Compound & Space group & Method & Result & measured \\
\hline
C6H10N8O12Sr & C2/c & hybrid DFT (HSE06) & calculated energy band gap 2.98 eV & - \\
SnS (tin(II) sulfide) & Cmcm, no. 63 & r²SCAN+rVV10 & average electron effective mass 0.44 m0 & SnS (Pnma): electron mass 0.45 m_e (density-of-states, approximate) \\
Sc2CrC3 (scandium chromium carbide) & Pbam, no. 55 & DFT (r2SCAN) & color coordinate L* 69; CIELAB a* 1; b* 6; chroma C* 6 & - \\
intermetallic Sr2Au3Sn & Pmm2, no. 25 & DFT (r2SCAN) & zz component of the Sn electric-field-gradient tensor in its principal axis system 20.2 ×10²¹ V/m²; η of the EFG at Sn 0.30 & - \\